First-principles data

1. CaZrN2 [I-42d]: r2SCAN (remark: doubtful: the cell is unstable against strain in DFT) K_0 72 GPa
2. Ba2NiPtRu2Ge4 [P-4m2], biaxial ε_∥ = +0.75%, (001) plane: PET-MAD-S 1.6 (machine-learned potential) cell volume per atom 21.7 Å3/atom
3. GaAl5As4Sb2 [P3m1]: r2SCAN computed bandgap energy 0.21 eV
4. Hg2Cd3Se3Te2 [R3m]: PET-OMat-S (machine-learned potential) cell volume per atom 32.7 Å3/atom
5. Ag7Pb [Fm-3m]: SCAN+rVV10 cell volume per atom 18.1 Å3/atom
6. 3R-AgScO2: PBEsol+U cell volume per atom 13.5 Å3/atom
7. LaCuSb2O7Cl [P4/mmm], P = 6 GPa: HSE06 computed bandgap energy 0.00 eV
8. MnPdPtNi [Pmmm]: AM05 magnetic moment per atom 1.14 μB per atom